Simulation summary

Task: estimate the r2SCAN meta-GGA result for TmPdGa2 (space group Cmcm).
Answer: CIE L* 78, redness (a*) -1, b* value 4 and chroma (C*ab) 4

Q: What does r²SCAN+rVV10 give for AuGaTe₂ (space group Ibam)?
A: The CIE L* is 68, the redness (a*) is -1, the b* value is -3 and the chroma (C*ab) is 4.

Q: What does r2SCAN meta-GGA give for Zr5Ge2As2 (space group Cmce)?
A: The CIE L* is 72, the redness (a*) is 0.00, the b* value is 3 and the chroma (C*ab) is 3.

Q: What does r²SCAN+U give for Ag2NiO3 (space group P-3m1)?
A: The CIE L* is 77, the redness (a*) is 9, the b* value is 71 and the chroma (C*ab) is 71.

Task: estimate the r2SCAN meta-GGA result for Sc3ZrTi2N6 (space group C2/m).
Answer: CIE L* 50, redness (a*) 16, b* value 0.00 and chroma (C*ab) 16

Q: What does r2SCAN meta-GGA give for MgZrPt₂Bi₂ (space group I4̄2d)?
A: The CIE L* is 75, the redness (a*) is -1, the b* value is 1 and the chroma (C*ab) is 1.

Task: estimate the r2SCAN meta-GGA result for K (space group Cmcm).
Answer: CIE L* 97, redness (a*) 0.00, b* value 3 and chroma (C*ab) 3

Task: estimate the r2SCAN meta-GGA result for ScHf2NiIr2Al3 (space group Amm2).
Answer: CIE L* 76, redness (a*) -1, b* value -3 and chroma (C*ab) 3

Q: What does r2SCAN meta-GGA give for ZrNiCuIn (space group F-43m)?
A: The CIE L* is 70, the redness (a*) is 5, the b* value is -3 and the chroma (C*ab) is 5.

Q: What does r2SCAN meta-GGA give for Y₂Mg₅ (space group Ibam)?
A: The CIE L* is 84, the redness (a*) is 1, the b* value is 12 and the chroma (C*ab) is 12.

Task: estimate the r2SCAN meta-GGA result for CuAuZn₂ (space group I4/mmm).
Answer: CIE L* 83, redness (a*) 6, b* value 4 and chroma (C*ab) 8

Task: estimate the r2SCAN meta-GGA result for SmPdSn (space group Pnma).
Answer: CIE L* 71, redness (a*) 2, b* value 3 and chroma (C*ab) 4

Q: What does r2SCAN meta-GGA give for La2Ir4CuGe3 (space group P-4m2)?
A: The CIE L* is 77, the redness (a*) is 0.00, the b* value is 4 and the chroma (C*ab) is 4.

Task: estimate the r2SCAN meta-GGA result for SrCu₄Al₆ (space group P6̄m2).
Answer: CIE L* 84, redness (a*) 2, b* value 0.00 and chroma (C*ab) 2

Q: What does r2SCAN meta-GGA give for La2PtGe (space group P21/m)?
A: The CIE L* is 75, the redness (a*) is 2, the b* value is 5 and the chroma (C*ab) is 5.

Q: What does r2SCAN meta-GGA give for Sc₄InS₂ (space group Cmcm)?
A: The CIE L* is 75, the redness (a*) is 0.00, the b* value is 9 and the chroma (C*ab) is 9.